Computed values

| formula | case | functional | remark | base-10 logarithm of the per-site rate (s⁻¹, per free site) of barrier crossing from the gas at 1 Torr and 400 °C | base-10 logarithm of the per-site rate (s⁻¹, per free site) of barrier crossing from the gas at 1 Torr and 600 °C | base-10 logarithm of the per-site rate (s⁻¹, per free site) of barrier crossing from the gas at 1 Torr and 800 °C | base-10 logarithm of the per-site rate (s⁻¹, per free site) of barrier crossing from the gas at 1 Torr and 1000 °C | base-10 logarithm of the rate constant (s⁻¹) at 400 °C, with the adsorbed state as the initial state | base-10 logarithm of the rate constant (s⁻¹) at 600 °C, with the adsorbed state as the initial state |
|---|---|---|---|---|---|---|---|---|---|
| Cl-covered Si(001)-2×1 with rebonded SB steps | reaction SiH4(g) + Cl* → SiH3* + HCl(g) (exchange with a surface group; the two bonds swap partners) at a surface Si atom that is rebonded to a step, 4.73 nm² cell | transition-state theory on ωB97M-V//r²SCAN+rVV10 with a CCSD(T) cluster correction | not checked against measurements | -9.9 | -6.8 | -4.8 | -3.4 | -2.7 | 0.7 |